Computed values

* the reaction CH2C(C)CH2* + O* → CH2C(C)CH* + OH* on Ru(10-11): r2SCAN+rVV10//rev-vdW-DF2 (remark: the same calculation in rev-vdW-DF2 missed its lab check) activation barrier from the separately adsorbed reactants 1.66 eV
* reaction MoH2Cp2* + O* → MoH2(Cp)* + cyclo[CH(O)CHCHCHCH]* on Mo(110) precovered with 6.8 O per nm², periodic surface cell of 1.75 square nanometres: rev-vdW-DF2 (remark: this method missed its lab check on clean surfaces' barriers; the saddle has no imaginary mode on a rigid slab; the barrier may be too low, as DFT didn't follow the whole path; DFT didn't follow the whole path) activation barrier from the separately adsorbed reactants 1.37 eV
* reaction Ir(MeCp)(cod)* + O* → Ir(MeCp)* + cyclo[CH(O)CH2CH2CHCHCH2CH2CH]* on Ir(111), cod: 1,5-cyclooctadiene: optB88-vdW//rev-vdW-DF2 (remark: the same calculation in rev-vdW-DF2 missed its lab check; the path may rise further; only an estimate, as no saddle converged) activation barrier from the separately adsorbed reactants 1.79 eV
* reaction of adsorbed N(CH<sub>3</sub>)<sub>2</sub> with adsorbed N<sub>2</sub>H<sub>4</sub> to form adsorbed HN(CH<sub>3</sub>)<sub>2</sub> and NH<sub>2</sub>NH on W(110): optB88-vdW//rev-vdW-DF2 (remark: the same calculation in rev-vdW-DF2 missed its lab check) activation barrier from the separately adsorbed reactants 0.49 eV
* the reaction MoO(NH2)Cl2* + H* → MoO(NH2)Cl* + HCl* on Mo/N-terminated β-Mo2N(001): optB88-vdW//rev-vdW-DF2 (remark: the same calculation in rev-vdW-DF2 missed its lab check; the program warned about an electronic state; only an estimate, as no saddle converged) activation barrier from the separately adsorbed reactants 2.57 eV
* Ta(CH<sub>3</sub>)<sub>3</sub>Cl<sub>2</sub> + AlH<sub>3</sub> → Ta(CH<sub>3</sub>)<sub>3</sub>Cl + AlH<sub>3</sub>Cl reaction with all species adsorbed on Al-terminated Al<sub>3</sub>Ta(110): r2SCAN+rVV10//rev-vdW-DF2 (remark: the same calculation in rev-vdW-DF2 missed its lab check; an adsorbed state has a lower form, perhaps behind a barrier; a lower path, on which other bonds change too, may exist) activation barrier from the separately adsorbed reactants 1.07 eV
* reaction Co(acac)* + O* → Co(CH3C(O)CHC(CH2)O)* + OH* on Co(0001), acac: acetylacetonate: r2SCAN+rVV10//rev-vdW-DF2 (remark: the same calculation in rev-vdW-DF2 missed its lab check; the barrier may be too low, as DFT didn't follow the whole path) activation barrier from the separately adsorbed reactants 0.91 eV
* adsorbed MoH<sub>2</sub> + adsorbed H → adsorbed MoH + adsorbed H<sub>2</sub> on Si-terminated Mo<sub>3</sub>Si(110): r2SCAN+rVV10//rev-vdW-DF2 (remark: the same calculation in rev-vdW-DF2 missed its lab check) activation barrier from the separately adsorbed reactants 0.30 eV
* elementary step Rh(CH<sub>2</sub>CHCH<sub>2</sub>)<sub>2</sub>* + H* → Rh(CH<sub>2</sub>CHCH<sub>2</sub>)* + CH<sub>3</sub>CHCH<sub>2</sub>* on Rh(211): rev-vdW-DF2 (remark: this method missed its lab check; the saddle is only one stage's, and another may be higher; DFT didn't follow the whole path; an earlier saddle may be higher) activation barrier from the separately adsorbed reactants 0.82 eV
* the reaction Al(N(CH3)2)3* + Ti(CH3)Cl3* → Al(N(CH3)2)3Cl* + Ti(CH3)Cl2* on Al-terminated γ-TiAl(110): r2SCAN+rVV10//rev-vdW-DF2 (remark: the same calculation in rev-vdW-DF2 missed its lab check; the slab's lower magnetic state isn't used) activation barrier from the separately adsorbed reactants 1.28 eV
* reaction Co(Me-amd)* + H* → Co* + HMe-amd* on Al/Co-terminated CoAl(110), HMe-amd: N,N'-dimethylacetamidine, Me-amd: N,N'-dimethylacetamidinate: RPBE//rev-vdW-DF2 (remark: may include the slab's own magnetism; the program warned about an electronic state) activation barrier from the separately adsorbed reactants 1.30 eV
* the reaction CH3NC* + O* → CH2NC* + OH* on Cu(111): RPBE//rev-vdW-DF2 activation barrier from the separately adsorbed reactants 0.72 eV